First-principles data

We ran r2SCAN+rVV10//rev-vdW-DF2 on the elementary step RuO₄* → RuO₃* + O* on H-covered Ru(0001) with 7.9 preadsorbed H atoms per nm² (A = 1.02 nm²) (remark: the same calculation in rev-vdW-DF2 missed its lab check on clean surfaces' barriers; no saddle, as the path falls straight to the products; the top lies below the separated reactants or products) and found that its maximum energy along the proposed reaction path, relative to the gas-phase reactant is -5.08 eV.